DFT results

compound, symmetry, system, theory, remark, result
Ti7Bi, "I4/mmm, No. 139", "+3% equibiaxial strain in (110), other strain components zero", DFT-PBEsol, -, energy difference ΔE with respect to the unstrained lattice 25.01 meV per atom; average in-plane stress (σxx + σyy)/2 (tensile > 0) 7.222 GPa
RuCuAl3, I4mm, +4.5% shear strain between [110] and [001], SevenNet-0 (machine-learned potential), -, energy difference ΔE with respect to the unstrained lattice 3.342 meV per atom; shear stress 1.745 GPa
Hf2InC MAX phase, "P6_3/mmc, No. 194", -3% strain applied along the [1-100] axis, MACE-MPA-0 (machine-learned potential), -, energy difference ΔE with respect to the unstrained lattice 11.72 meV per atom; uniaxial tensile stress (negative in compression) -7.142 GPa
Fe5Al3, "Im-3m, No. 229", "+2% equibiaxial strain in (001), other strain components zero", DFT-PBEsol, -, energy difference ΔE with respect to the unstrained lattice 12.07 meV per atom; average in-plane stress (σxx + σyy)/2 (tensile > 0) 8.289 GPa
CoRh2Se4, C2/m, +3.6% shear strain between [001] and [010], SevenNet-0 (machine-learned potential), -, energy difference ΔE with respect to the unstrained lattice 1.953 meV per atom; shear stress 0.969 GPa
hexagonal MoSi2, -, ε_biax = +1.6% in the (10-10) plane, DFT-PBEsol, -, energy difference ΔE with respect to the unstrained lattice 10.34 meV per atom; average in-plane stress (σxx + σyy)/2 (tensile > 0) 7.767 GPa
BiAs7S12, Pm, "+1.6% biaxial strain in the (010) plane, other dimensions held", PET-OMAD-S+D3(BJ) (machine-learned potential), -, energy difference ΔE with respect to the unstrained lattice 2.331 meV per atom; average in-plane stress (σxx + σyy)/2 (tensile > 0) 1.101 GPa
ordered Ba0.5Sr0.5O, "P-6m2, No. 187", -1% strain applied along the [11-20] axis, PET-MAD-S 1.6 (machine-learned potential), -, energy difference ΔE with respect to the unstrained lattice 0.607 meV per atom; uniaxial tensile stress (negative in compression) -0.996 GPa
Nb2SiC, P63/mmc, +2% biaxial strain in the (0001) plane, PET-OMAD-S (machine-learned potential), -, energy difference ΔE with respect to the unstrained lattice 8.728 meV per atom; average in-plane stress (σxx + σyy)/2 (tensile > 0) 5.063 GPa
HfWO5, "C2/m, No. 12", -0.5% strain applied along the [001] axis, DFT-r2SCAN, -, energy difference ΔE with respect to the unstrained lattice 0.167 meV per atom; uniaxial tensile stress (negative in compression) -0.741 GPa
Cd4ZnHgSe5Te, "Cm, No. 8", +1.5% strain applied along the [001] axis, Stillinger-Weber (force field), -, energy difference ΔE with respect to the unstrained lattice 1.317 meV per atom; uniaxial tensile stress (negative in compression) 1.015 GPa
Ta3NbRu3Co, "Amm2, No. 38", applied [100]–[001] shear of +1.5%, DFT-r2SCAN, -, energy difference ΔE with respect to the unstrained lattice 0.592 meV per atom; shear stress 0.808 GPa
monoclinic As2Te3, -, +2% strain applied along the [001] axis, PET-MAD-S 1.6+D3(BJ) (machine-learned potential), -, energy difference ΔE with respect to the unstrained lattice 0.876 meV per atom; uniaxial tensile stress (negative in compression) 0.472 GPa
In7Te, Fm-3m, "+1.6% uniaxial strain along [111], other dimensions held", PET-OMat-S (machine-learned potential), -, energy difference ΔE with respect to the unstrained lattice 1.008 meV per atom; uniaxial tensile stress (negative in compression) 0.689 GPa
CdTeMoO6, P-421m, "+3% uniaxial strain along [110], other dimensions held", rVV10, -, energy difference ΔE with respect to the unstrained lattice 5.108 meV per atom; uniaxial tensile stress (negative in compression) 3.627 GPa
VSe, "P6_3/mmc, No. 194", +0.8% strain applied along the [1-100] axis, SevenNet-l3i5 (machine-learned potential), not the ground state, energy difference ΔE with respect to the unstrained lattice 0.281 meV per atom; uniaxial tensile stress (negative in compression) 0.636 GPa
UPtIn, "P-62m, No. 189", ε_biax = +3% in the (10-10) plane, SevenNet-l3i5 (machine-learned potential), -, energy difference ΔE with respect to the unstrained lattice 12.95 meV per atom; average in-plane stress (σxx + σyy)/2 (tensile > 0) 3.051 GPa
hexagonal Y2O3, "P-3m1, No. 164", "under uniaxial strain of -3.6% in the [1-100] direction, other dimensions fixed", PET-OMat-S (machine-learned potential), -, energy difference ΔE with respect to the unstrained lattice 14.21 meV per atom; uniaxial tensile stress (negative in compression) -9.379 GPa
K5AgO2Se, P4/mmm, -2% uniaxial strain along [001], DFT-r2SCAN, -, energy difference ΔE with respect to the unstrained lattice 2.107 meV per atom; uniaxial tensile stress (negative in compression) -1.252 GPa
Fe4TiSi3, "P4/mmm, No. 123", ε_biax = -1% in the (001) plane, DFT-r2SCAN, -, energy difference ΔE with respect to the unstrained lattice 4.068 meV per atom; average in-plane stress (σxx + σyy)/2 (tensile > 0) -5.860 GPa
Ga4AlAs3Sb2, Imm2, +1.5% biaxial strain in the (100) plane, SevenNet-0+D3(BJ) (machine-learned potential), -, energy difference ΔE with respect to the unstrained lattice 3.312 meV per atom; average in-plane stress (σxx + σyy)/2 (tensile > 0) 1.405 GPa
WPO4F, "C2/c, No. 15", ε_biax = -1% in the (001) plane, PET-OMat-S (machine-learned potential), -, energy difference ΔE with respect to the unstrained lattice 1.153 meV per atom; average in-plane stress (σxx + σyy)/2 (tensile > 0) -1.244 GPa
Ti2Co3Ni2Al3, "P4mm, No. 99", +4.5% strain applied along the [100] axis, CHGNet 0.3.0 (machine-learned potential), -, energy difference ΔE with respect to the unstrained lattice 3.766 meV per atom; uniaxial tensile stress (negative in compression) 2.327 GPa
Y6PdIn2, "P-62m, No. 189", applied [1-100]–[11-20] shear of +2.4%, MACE-MPA-0 (machine-learned potential), -, energy difference ΔE with respect to the unstrained lattice 0.941 meV per atom; shear stress 0.439 GPa
L12-ordered Fe3Pt, -, "under uniaxial strain of +4.5% in the [110] direction, other dimensions fixed", EAM (force field), -, energy difference ΔE with respect to the unstrained lattice 16.60 meV per atom; uniaxial tensile stress (negative in compression) 9.463 GPa
Pd6NiBi, P4/mmm, -2% uniaxial strain along [001], DFT (LDA), -, energy difference ΔE with respect to the unstrained lattice 0.476 meV per atom; uniaxial tensile stress (negative in compression) -0.904 GPa
Ir2AgCu3Al2, "R3m, No. 160", ε_biax = +1% in the (0001) plane, PET-MAD-S 1.6 (machine-learned potential), -, energy difference ΔE with respect to the unstrained lattice 2.905 meV per atom; average in-plane stress (σxx + σyy)/2 (tensile > 0) 3.476 GPa
Ca2ZnNSb, "P2_1/m, No. 11", ε_biax = +1% in the (100) plane, DFT-r2SCAN, -, energy difference ΔE with respect to the unstrained lattice 1.412 meV per atom; average in-plane stress (σxx + σyy)/2 (tensile > 0) 1.077 GPa
rhombohedral Ba2BiSbO6, -, ε_biax = -0.5% in the (0001) plane, PET-MAD-S 1.6 (machine-learned potential), -, energy difference ΔE with respect to the unstrained lattice 0.532 meV per atom; average in-plane stress (σxx + σyy)/2 (tensile > 0) -1.076 GPa
D019 WIr3, "P6_3/mmc, No. 194", applied [11-20]–[1-100] shear of +2.25%, PET-OMat-S (machine-learned potential), -, energy difference ΔE with respect to the unstrained lattice 4.212 meV per atom; shear stress 4.336 GPa
Al8N2P4SbAs, "Fmm2, No. 42", +1.5% strain applied along the [001] axis, DFT-r2SCAN, -, energy difference ΔE with respect to the unstrained lattice 1.057 meV per atom; uniaxial tensile stress (negative in compression) 1.260 GPa
Zn3STe2, "P3m1, No. 156", -0.5% strain applied along the [1-100] axis, Stillinger-Weber (force field), -, energy difference ΔE with respect to the unstrained lattice 0.207 meV per atom; uniaxial tensile stress (negative in compression) -0.519 GPa